Calculated properties

1. tetragonal AlMo2V3 (space group P4/mmm, #123): HSE06 cell volume per atom 14.2 Å3/atom
2. 1T-HfS2, rhodium incorporated on the hafnium sublattice, substituted fraction x = 1/9: HSE06+D3(BJ) substitutional energy 4.91 eV
3. Pb4Cd2Se5Te (space group P-3m1): PBEsol K0 57 GPa
4. TiIrPt (space group P63/mmc): vdW-DF3-opt2 DOS within ~0.2 eV of EF 0.648 states/eV per atom
5. monoclinic Ga2MgSr2As4 (space group C2/m, #12): HSE06 (remark: doubtful: it includes the strain energy of another functional's geometry) formation energy from the elements -0.81 eV/atom
6. hexagonal InPdSr (space group P-62m, #189), (10-10) face, 13.0-Å-thick slab: r²SCAN+D3(BJ)-ATM work function 2.55 eV
7. monoclinic RhRu5 (space group C2/m, #12), (100) face, 14.1-Å-thick slab: r2SCAN surface energy 3.14 J/m2
8. paramelaconite (Cu4O3), chromium incorporated on the copper sublattice (2-fold site), substituted fraction x = 1/16: r2SCAN (remark: doubtful: differences from other cells or methods may come from unequal k-meshes, smearings or other settings) largest atomic spin magnetic moment 3.282 Bohr magnetons
9. orthorhombic Nb5Si3 (space group Fmmm, #69), gold incorporated on the silicon sublattice (site 2 of 3), substituted fraction x = 1/12: MACE-MPA-0 (machine-learned potential) substitutional energy 2.70 eV
10. MnGa (space group R-3m), Si substituting for Ga (site 1 of 3), 1 in 13: HSE06 DOS within ~0.4 eV of EF 0.386 states/eV per atom, DOS spin polarization near EF -57.62 %, largest atomic spin magnetic moment 3.641 Bohr magnetons
11. CaFe4Sb12 (space group Im-3), neutral Sb vacancy, 34-atom cell, from the pure elements: r²SCAN+rVV10 (remark: doubtful: it includes the strain energy of another functional's geometry) defect formation energy 2.34 eV
12. monoclinic Zr8C3N2 (space group C2/m, #12), (110) face, 5.6-Å-thick slab: HSE06 DOS within ~0.2 eV of EF 0.659 states/eV per atom
13. NiCo2Ta, film with its surfaces parallel to the (0001) planes, ≈12-Å-thick layer, indices in the ordered crystal's lattice basis: r2SCAN total magnetic moment per atom 0.28 Bohr magnetons per atom
14. orthorhombic Sn2InPd2RhY3 (space group Amm2, #38), (010) face, 13.3-Å-thick slab: r2SCAN work function 3.35 eV
15. triclinic HMnCl3 (space group P-1, #2): rVV10 (remark: not the ground state) K0 18 GPa
16. tetragonal Ag2TeI4 (space group I4/m, #87): HSEsol (remark: doubtful) harmonic average of the effective mass of holes over crystal directions 2.289 m_0